First-principles data

Crystal & Symmetry & System & Method & Remark & Result \\
\hline
Pd4Ni & Immm & - & r²SCAN & doubtful: the result may have an error that comes from the set-up or the analysis & lowest optical phonon at the zone centre (negative if imaginary) -275.1 cm⁻¹ \\
CoNb$_{4}$ & I4/m & fixed Nb$_{4}$Rh cell & PET-OMat-S (machine-learned potential) & - & lowest optical phonon at the zone centre (negative if imaginary) 114.0 cm⁻¹ \\
VYSe$_{4}$ & I4$_{1}$/a & - & PBEsol & - & lowest optical phonon at the zone centre (negative if imaginary) 35.57 cm⁻¹ \\
AlPdSrSi$_{2}$ & I-4m2 & - & SevenNet-0 (machine-learned potential) & - & lowest optical phonon at the zone centre (negative if imaginary) -49.79 cm⁻¹ \\
AlGaB$_{3}$N$_{5}$ & R3m & at a pressure of 20 GPa & PET-OMAD-S (machine-learned potential) & - & lowest optical phonon at the zone centre (negative if imaginary) 155.8 cm⁻¹ \\
Y$_{4}$S$_{2}$TeSeH$_{4}$ & C2/m & - & PET-OMAD-S (machine-learned potential) & - & lowest optical phonon at the zone centre (negative if imaginary) 117.4 cm⁻¹ \\
ZnFe$_{2}$Y$_{3}$ & P4/mmm & - & r²SCAN & - & lowest optical phonon at the zone centre (negative if imaginary) 56.29 cm⁻¹ \\
Ga$_{3}$In$_{3}$Y$_{2}$N$_{8}$ & P3m1 & - & PBEsol & - & lowest optical phonon at the zone centre (negative if imaginary) 29.13 cm⁻¹ \\
Mg2SiS4 & I-42m & - & r²SCAN & - & lowest optical phonon at the zone centre (negative if imaginary) 102.1 cm⁻¹; mean electronic relative permittivity 3.902; long-wavelength refractive index (mean over directions) 1.976; birefringence (extraordinary less ordinary index) 0.011 \\
W2Nb3C5 & P-6m2 & - & PBEsol & - & lowest optical phonon at the zone centre (negative if imaginary) 68.30 cm⁻¹; resistivity from phonons at 300 K (in the basal plane) 25.41 μΩ cm; resistivity from phonons at 300 K (along c) 105.8 μΩ cm; electron-phonon coupling constant λ 0.663; electrons' mean free path at 300 K 3.332 nm \\
SnAg$_{2}$BaS$_{2}$Se$_{2}$ & C2 & - & PBEsol & - & lowest optical phonon at the zone centre (negative if imaginary) 34.59 cm⁻¹ \\
In$_{5}$N$_{4}$P & R3m & - & GFN1-xTB (tight binding) & - & lowest optical phonon at the zone centre (negative if imaginary) 32.48 cm⁻¹ \\